bare Ru(0001), band of the antisymmetric Ru-C stretch of C bonded to two C and four Ru (mixed with the antisymmetric Ru-C stretch of CH bonded to two C and two Ru; one mode per cell) at the reacting site after the step RuCp2 → C10H9Ru* + H* (RuCp2 dissociates at a C-H bond of a ring), 1.0 nm² cell by r2SCAN+rVV10 (remark: such values missed their lab check in r2SCAN+rVV10; the product may have lower forms) → harmonic vibrational frequency 464 cm-1, harmonic wavenumber after deuteration (H → D) 448 cm-1
wurtzite GaN (space group P63mc), Sc on Ga's site next to interstitial N, charge +1, Cs symmetry, local vibrational mode: the highest of 2, mainly a stretch of N-N by RPBE at r2SCAN's lattice → harmonic frequency 1505 cm-1
amorphous InGaZnO4 with 6.9 OH per nm², band of the bend of OH bonded to Ga (the lower in wavenumber of 2 such; one mode per cell) at the reacting site before the step O-H* + TiCl4 → O-TiCl3* + HCl, 1.2 nm² cell by r2SCAN+rVV10 (remark: such values missed their lab check in r2SCAN+rVV10; one small patch, and a learned potential made the glass) → harmonic vibrational frequency 826 cm-1
Rh(111) with no preadsorbed species, band of the bend of OH bonded to three Rh (mixed with the antisymmetric Rh-O stretch of OH bonded to three Rh; 2 modes per cell) at the reacting site after the step H2O → OH* + H* (H2O dissociates at a bond to H), 1.0 nm² supercell by rev-vdW-DF2 (remark: such values missed their lab check in r2SCAN+rVV10; the product may have lower forms) → intensity-weighted mean harmonic frequency 476 cm-1
bare Ir(111), band of the Mo-O stretch of O bonded to Ir and Mo (one mode per cell) at the reacting site after the step MoOCl4 → MoOCl3* + Cl*, 1.0 nm² cell by rev-vdW-DF2 (remark: such values missed their lab check in r2SCAN+rVV10; the product may have lower forms) → harmonic vibrational frequency 749 cm-1
hydroxylated α-cristobalite SiO2(101) (single silanols, 4.9 OH/nm²), band of the antisymmetric deformation of CH3 bonded to Si (6 modes per cell) at the reacting site after the step O-H* + SiMe3(NMe2) → O-SiMe3* + HNMe2, 1.6 nm² supercell by GGA-PBEsol (remark: such values missed their lab check in r2SCAN+rVV10; the product may have lower forms) → intensity-weighted mean harmonic frequency 1390 cm-1
zincblende cadmium(II) telluride (space group F-43m), Te monovacancy next to the H interstitial, charge -1, C2v symmetry, local vibrational mode: the highest of 3, an asymmetric Cd-H-Cd stretch by PBEsol at r2SCAN's lattice (remark: the cell may be too small; rough, as the stretch pulls hard on its neighbours) → harmonic vibrational frequency (64-site supercell, single k-point) 1158 cm-1
2H-tungsten(IV) selenide, N-on-Se substitution next to a P-on-Se substitution, 2H polytype, at the measured lattice, charge 0, C1 symmetry, local vibrational mode: the highest of 7 by HSE → harmonic frequency 619 cm-1
OH/H-terminated Si(100)-(2×1) (one of each per dimer, all OH on the same side of the dimer row), band of the Si-O stretch of O bonded to Hf and Si (mixed with the antisymmetric Hf-O stretch of O bonded to Hf and Si; the lower in wavenumber of 2 such; one mode per cell) at the reacting site after the step O-H* + O-HfCl3* → (O)2HfCl2* + HCl (earlier: HfCl4 binds at O-H and loses Cl as HCl), 1.2 nm² supercell by GGA-PBEsol (remark: the product may have lower forms) → harmonic vibrational frequency 810 cm-1
Mo(110) with 0.5 ML O in threefold hollows, (2×1), band of the in-plane vibration of H bonded to three Mo (mixed with the up-and-down vibration of H bonded to three Mo; the higher in wavenumber of 2 such; one mode per cell) at the reacting site after the step H2O → OH* + H* (H2O dissociates at a bond to H), 1.1 nm² supercell by r2SCAN+rVV10 (remark: such values missed their lab check in r2SCAN+rVV10; the product may have lower forms) → harmonic vibrational frequency 858 cm-1, harmonic wavenumber after deuteration (H → D) 608 cm-1
diamond-cubic germanium (space group Fd-3m), substitutional P next to substitutional Sn, at the measured lattice, charge +1, C3v symmetry, local vibrational mode: the 2nd highest of 2 by GGA-PBEsol → harmonic vibrational frequency (64-site supercell, single k-point) 336 cm-1
c-boron monoarsenide, Si-on-As substitution next to the H interstitial, charge 0, Cs symmetry, local vibrational mode: the 8th highest of 9, in a phonon gap by r²SCAN (remark: its lab check passed, but had no case like this) → harmonic frequency 358 cm-1, harmonic LVM frequency ω with ³⁰Si instead of ²⁸Si as the defect Si atom 352 cm-1
aminated monoclinic HfO2(001) with 3.8 bridging NH2 and 3.8 bridging OH per square nanometre, band of the antisymmetric N-H stretch of NH2 bonded to two Hf (one mode per cell) at the reacting site before the step N-H* + SiMe3(NMe2) → N-SiMe3* + HNMe2, 1.1 nm² supercell by rev-vdW-DF2 (remark: such values missed their lab check in r2SCAN+rVV10) → harmonic vibrational frequency 3456 cm-1
4H-SiC (space group P63mc), vanadium (V, which isn't a vacancy) on Si's site next to interstitial C, 4H polytype, charge +2, Cs symmetry, local vibrational mode: the 2nd highest of 3 found about its light atoms, mostly of atoms other than the defect's C, in a phonon gap by PBEsol at r2SCAN's lattice (remark: its lab check passed, but had no case like this; further local modes may be missing) → harmonic frequency 707 cm-1
β-Si3N4(0001) with 6.0 NH2 and 6.0 NH per nm², band of the antisymmetric deformation of CH3 bonded to C (4 modes per cell) at the reacting site after the step Ru(dmbd)(CO)3 → Ru(dmbd)(CO)2* + CO (dmbd = 2,3-dimethylbutadiene), 1.5 nm² cell by rev-vdW-DF2 (remark: such values missed their lab check in r2SCAN+rVV10; the product may have lower forms) → intensity-weighted mean harmonic frequency 1428 cm-1
hydroxylated α-Al2O3(0001), with 15.3 bridging OH per nm², band of the antisymmetric Hf-O stretch of O bonded to two Al and Hf (mixed with the skeletal bend at Al bonded to six O; one mode per cell) at the reacting site before the step O-H* + (O)2HfCl2* → (O)3HfCl* + HCl (earlier: HfCl4 binds at O-H and loses Cl as HCl, then the grafted group loses Cl as HCl to another O-H), 1.4 nm² cell by rev-vdW-DF2 (remark: such values missed their lab check in r2SCAN+rVV10; less sure, as it couples to atoms that were held) → harmonic vibrational frequency 762 cm-1